When the 2D heterostructure PtSTe/PtS2 is calculated with r2SCAN+rVV10, the interlayer binding energy per unit area is 15.3 meV Å⁻², the interfacial distance is 3.55 angstrom and the dipole-induced potential step at the interface is -0.317 eV. We ran r2SCAN+rVV10 on the 2D heterostructure WTeS/Mo0.5W0.5S2 and found that its interlayer binding energy per unit area is 18.0 meV Å⁻², its interfacial distance is 3.36 angstrom and its dipole-induced potential step at the interface is 0.0259 eV. When the 2D heterostructure PtSeS/SnS is calculated with r2SCAN+rVV10, the interlayer binding energy per unit area is 21.0 meV Å⁻², the interfacial distance is 3.13 angstrom and the dipole-induced potential step at the interface is 0.543 eV. When the 2D heterostructure PtSeTe/HfSe2 is calculated with r2SCAN+rVV10 (remark: unreliable, as it has next to no gap), the interlayer binding energy per unit area is 14.3 meV Å⁻², the interfacial distance is 3.61 angstrom and the dipole-induced potential step at the interface is -0.150 eV. We ran r2SCAN+rVV10 on GaS on Mo0.5W0.5Se2 and found that its interlayer binding energy per unit area is 14.8 meV Å⁻², its interfacial distance is 3.52 angstrom and its dipole-induced potential step at the interface is -0.0269 eV. We ran r2SCAN+rVV10 on MoTe2 on WSSe and found that its interlayer binding energy per unit area is 17.4 meV Å⁻², its interfacial distance is 3.74 angstrom and its dipole-induced potential step at the interface is 0.0158 eV. When the 2D heterostructure Mo0.25W0.75S2/MoSe2 is calculated with r2SCAN+rVV10, the interlayer binding energy per unit area is 17.6 meV Å⁻², the interfacial distance is 3.48 angstrom and the dipole-induced potential step at the interface is 0.00705 eV. We ran r2SCAN+rVV10 on the 2D heterostructure InOBr/Mo0.75W0.25Se2 and found that its interlayer binding energy per unit area is 12.6 meV Å⁻², its interfacial distance is 3.50 angstrom and its dipole-induced potential step at the interface is -0.0125 eV. When the 2D heterostructure BiITe/WSe2 is calculated with r2SCAN+rVV10, the interlayer binding energy per unit area is 14.0 meV Å⁻², the interfacial distance is 3.61 angstrom and the dipole-induced potential step at the interface is 0.0130 eV. We ran r2SCAN+rVV10 on the 2D heterostructure PbO/SnSb2Te4 and found that its interlayer binding energy per unit area is 12.8 meV Å⁻² and its interfacial distance is 3.66 angstrom. When the 2D heterostructure GaSe/Mo0.25W0.75Se2 is calculated with r2SCAN+rVV10, the interlayer binding energy per unit area is 14.6 meV Å⁻², the interfacial distance is 3.53 angstrom and the dipole-induced potential step at the interface is -0.0304 eV. When WTe2 on MoS2 is calculated with r2SCAN+rVV10, the interlayer binding energy per unit area is 17.7 meV Å⁻², the interfacial distance is 3.64 angstrom and the dipole-induced potential step at the interface is -0.116 eV.